Y–Ti co-doped polar o-phase ZrO2 (Pca2_1) with Y on 6.25% and Ti on 3.12% of cation sites, compensated by vacancies on 1.56% of O sites, fully relaxed, one Zr29Y2TiO63 SQS, uniform shift-across (SA) switching path through Pbcm, O passing through the cation planes; DFT (PBEsol) (remark: not checked against measurements); ferroelectric switching barrier 125.4 meV per formula unit; ΔE between final and initial polarization states, E_final − E_initial, with dopants kept on their original sites 4.5 meV per formula unit; spontaneous polarization P_s (half the switched charge along c) 67.0 μC/cm²
gaseous SeHF; PBE0-D3(BJ); magnitude of the dipole moment 1.78 D; HOMO eigenvalue -7.18 eV; calculated HOMO-LUMO energy gap 4.96 eV; zero-point vibrational energy 23.6 kJ mol⁻¹; standard molar entropy S°_m(298 K) 252 J/(mol K); harmonic frequency of the strongest IR band 678 cm^-1
vacancy on the Al sublattice at the Al/Zr-terminated (111) facet of L1_2-type Al3Zr, non-reconstructed surface; DFT (r2SCAN) (remark: this method missed its lab check on pure metals' adatoms); barrier height for migration 1.23 eV; effective diffusion barrier, formation energy plus migration barrier, stoichiometric crystal at 300 °C 2.99 eV
regular Si-Si bond with added H and NH2 near the interface of SiO2 on Si(001) (model 2), Si side of interface 1, d = 1.9 Å; DFT (r2SCAN) (remark: one site in one model; a lower structure may be missing; not checked against measurements); passivation reaction energy (negative if exothermic) exchanging atoms with H2 molecules and N2 molecules (Fermi level at mid-gap of Si) -0.98 eV; passivation reaction energy (negative if exothermic) from NH3 (Fermi level at mid-gap of Si) 0.01 eV
4H-SiC(0001):H (one Si–H bond per topmost Si), reaction Si-H* + Ru(EtCp)2 → Si-Ru(EtCp)* + EtCpH (Ru(EtCp)2 = bis(ethylcyclopentadienyl)ruthenium), supercell area of 0.98 nm²; HSE06-D3(BJ)//r2SCAN+rVV10 with a ωB97M-V cluster correction (remark: not checked against measurements; on the hexagonally stacked one of this polytype's two terraces; the gaseous product is hardly bound there); final-state energy with products adsorbed, relative to reactants at infinite separation 3.09 eV
a-SiO2 (4.1 Si-CH3/nm²), C atom (in C2H6In; bonded to 3 H and In; one of 2 alike) of reacted InMe3 (split into C2H6In (on O) and CH3 (on Si)), adsorbate coverage of 0.69 per nm²; r2SCAN+rVV10 (remark: one small patch, and a learned potential made the glass; other products may be lower); C–H bond length 1.09 Å; C–In bond length 2.14 Å; height relative to the topmost heavy atom of the surface before adsorption -1.2 Å
amorphous WO3 with 4.1 × 10¹⁴ OH/cm² (model of W native oxide), reaction O-[C3H9Si]* + MoO2Cl2 → O-MoOCl2(O[C3H9Si])* at a full inhibitor layer of (dimethylamino)trimethylsilane (bound by SiMe3(NMe2) + H* → SiC3H9* + C2H7N; 2.7 per nm²), at a gas pressure of 10 Pa, in a 1.46 nm² simulation cell; transition-state theory on r2SCAN+rVV10 (remark: not checked against measurements; one patch of a glass that a learned potential made; with estimated vibrations); log10(ν / s⁻¹) of the reaction out of the adsorbed state at 400 °C 11.8; log10 k_fwd (k_fwd in s⁻¹, adsorbed reactant) at 400 °C -1.8
free pair of neutral arsenic and gold atoms, classical trajectories on the repulsive branch of the lowest potential curve found, at the stated c.m. energy; scalar-relativistic r2SCAN (remark: not checked against measurements); σ_MT(E = 100 eV) 4.78 Å²; σ_MT(E = 300 eV) 3.17 Å²; σ_MT(E = 1000 eV) 1.80 Å²; σ_MT(E = 3000 eV) 0.994 Å²
wurtzite-type AlN with scandium substituted on 8.33% of the cation sites, (0001)-oriented film at 0% biaxial strain, single Al44Sc4N48 special quasirandom structure; r2SCAN+rVV10 (remark: this method missed its lab check); ε_∞ perpendicular to c 4.39; ε_zz^∞ (z ∥ c) 4.60
amorphous InGaZnO4 (cooled at 270 K/ps), O atom (bonded to 1 In and 2 Zn; 3.85 Å from the defect) at interstitial H (charge -1; as H on metal; nearest metals Zn at 1.6 Å, Ga at 2.4 Å, Ga at 2.6 Å, Zn at 3.3 Å and Zn at 3.4 Å); LAK on r2SCAN geometries (remark: such values missed their lab check; a learned potential made the glass; usually not the lowest form at this charge; includes a lasting rearrangement of the glass); C_Q (e²qQ/h) of ¹⁷O 4.24 MHz
ZnO in the NaCl (B1) structure containing 25% magnesium on the metal sites, zero stress, one Zn36Mg12O48 special quasirandom structure (SQS); DFT (r2SCAN) (remark: the same calculation in r2SCAN+rVV10 missed its lab check); energy relative to the wurtzite phase 100.8 meV per formula unit
amorphous In-Ga-Zn oxide (In:Ga:Zn = 1:3:6), In atom (with a share of the trapped electrons; neighbours O at 2.07, 2.14 and 2.23 Å; nearest metal Zn at 2.59 Å; 2.91 Å from the defect) at interstitial H (charge -1; as a hydroxyl; nearest metals Zn at 2.4 Å, Zn at 2.7 Å, In at 2.7 Å, In at 2.7 Å and In at 2.8 Å); DFT (r2SCAN) (remark: such values missed their lab check, which had only other elements; a learned potential made the glass; metals trap two of the electrons, and in HSE06 such forms are almost never as stable as charge +1; includes a lasting rearrangement of the glass); indium-115 quadrupolar coupling C_Q 297 MHz; η (EFG) 0.74
Ru(0001)-(2×2) with 0.25 ML of O in hcp sites, surface Ru atom (bonded to 9 Ru, and to O of the adsorbate; 1.2 Å below the adsorbate-free surface's top heavy atom; one of 3 alike) beside reacted RuO4 (split into O2Ru (on Ru) and 2 × O (on Ru)), adsorbate coverage of 0.99 per nm²; r2SCAN on r2SCAN+rVV10 geometries (remark: other products may be lower); Bader atomic charge q(Ru) in the electronic ground state 0.27 e; Ru Bader charge (core-hole state, incl. hole charge) -0.05 e; spread of initial-state Ru 3d5/2 binding-energy shifts over like sites (maximum minus minimum) 0.11 eV
non-crystalline In-Ga oxide of metal composition In:Ga = 2:1, O atom (bonded to 1 In and 2 Ga at 1.84 to 2.18 Å), quenched sample no. 1, free of defects; DFT (r2SCAN) (remark: such values missed their lab check; a learned potential made the glass); C_Q (e²qQ/h) of ¹⁷O 3.87 MHz; η (EFG) 0.54
GaAs (gallium(III) arsenide), As antisite on the Ga site, spin-polarized, total moment 1 μB at charge state +1 and 0 μB at charge state 0; DFT (r2SCAN) (remark: this level is far from its measurements; such values missed their lab check); 0 K emission peak width (FWHM) for capture of a CBM electron by the +1 charge state 0.11 eV; spectral width of the emission at T = 0 K (h⁺ capture, initial q = 0) 0.11 eV
amorphous In-Ga oxide (In:Ga = 1:5), Ga atom (bonded to 4 O at 1.80 to 1.88 Å) (the lower in coupling of 2 such), defect-free, quenched sample 1; r2SCAN with semicore states (remark: such values missed their lab check; a learned potential made the glass); ⁷¹Ga quadrupolar coupling constant C_Q -18.5 MHz
Ta (tantalum metal) in Im-3m, interstitial boron atom at the 1/2⟨111⟩ screw dislocation, slip vector 1/2⟨111⟩, line sense along ⟨111⟩, one defect per 8.5 Å of dislocation length; RPBE on PBEsol geometries (remark: the same calculation in r2SCAN missed its lab check); binding energy to the dislocation (positive = attractive) 0.65 eV
2H-MoS2 in P63/mmc, interstitial Ti; r2SCAN+rVV10; QTAIM charge of the Ti atom with the defect in the +3 charge state 1.73 e; QTAIM charge of the Ti atom with the defect in the +2 charge state 1.53 e; QTAIM charge of the Ti atom with the defect in the +1 charge state 1.41 e
interfacial Ge dangling bond (Si₂Ge back-bonds) at SiO2 on unstrained Si0.25Ge0.75(001), 0.9 Å into the Si0.25Ge0.75 from interface 1, total charge 0, reaction: Ge• + H2 → Ge-H + H; DFT (r2SCAN) (remark: one path at one site in one model; the released atom ends up bonded, not free; only H's modes are counted; the same calculation in HSE06 missed its lab check); ΔZPE of the forward barrier for H -0.090 eV; zero-point energy contribution to the forward reaction barrier for deuterium -0.064 eV; zero-point energy correction to the reverse barrier for hydrogen -0.165 eV; zero-point correction to the reverse barrier with deuterium -0.117 eV; ZPE correction to the reaction energy (H) 0.075 eV; difference in zero-point energy between products and reactants, with deuterium 0.053 eV
β-Si3N4(0001) (6.0 NH2/nm², 6.0 NH/nm²), surface N atom (bonded to H and Si, and to Ru of the adsorbate; accepting an H bond from N; 0.1 Å above the adsorbate-free surface's top heavy atom) beside the adsorbed product of the step N-H* + RuCp2 → N-Ru(C5H5)* + CpH, adsorbate coverage of 0.67 per nm²; PBEsol ΔSCF on r2SCAN+rVV10 geometries (remark: its lab check passed, but had no case like this; the product may have lower forms); N 1s BE (vs. E_vac of the adsorbate-free surface, one-point calibration to experiment) 400.87 eV; N 1s CLS relative to the substrate component 0.32 eV
AlN (aluminium nitride), In at the Al position, uncharged defects, concentration 1×10^20 cm^-3; HSE06 (partly with r2SCAN force constants) + T-matrix and Boltzmann transport (remark: the same calculation in r2SCAN missed its lab check); ⟨τ_ph-def⁻¹⟩ at 2 THz 2.4 ns⁻¹; ⟨τ_ph-def⁻¹⟩ at 3 THz 39 ns⁻¹; ⟨τ_ph-def⁻¹⟩ at 4 THz 500 ns⁻¹; ⟨τ_ph-def⁻¹⟩ at 6 THz 84 ns⁻¹; ⟨τ_ph-def⁻¹⟩ at 8 THz 69 ns⁻¹; ⟨τ_ph-def⁻¹⟩ at 12 THz 72 ns⁻¹
the gas-phase dissociation AlCl2(NEt2)⁻ → AlCl2 + NEt2⁻; ωB97M-V//ωB97X-D3(BJ) (remark: not checked against measurements); energy of dissociation at 0 K 3.94 eV
Rh (metallic rhodium) in Fm-3m, free-standing (111) slab, 0.66 nm thick,, 3 layers of atoms, upper face decorated with ordered nitrogen adatoms (8 nm⁻²), J ∥ [1-21], T = 300 K; PBEsol on rescaled r2SCAN geometries (remark: not checked against measurements; functionals differ widely on its moments); conductance per unit width in the ballistic limit (Fermi energy shifted by -0.2 eV) 12.8 G₀/nm; conductance per unit width in the ballistic limit (Fermi energy shifted by -0.1 eV) 12.7 G₀/nm; conductance per unit width in the ballistic limit (Fermi energy shifted by +0.1 eV) 11.1 G₀/nm; conductance per unit width in the ballistic limit (Fermi energy shifted by +0.2 eV) 11.6 G₀/nm
one CH4 molecule on free-standing monolayer h-BN with a ten-atom hole (two fused rings) whose 8 rim atoms each carry one H, permeation TS, relaxed defect asymmetric about the sheet plane, one side designated upper; r2SCAN+rVV10; calculated zone-center energy gap in a periodic sheet of 94 atoms 4.87 eV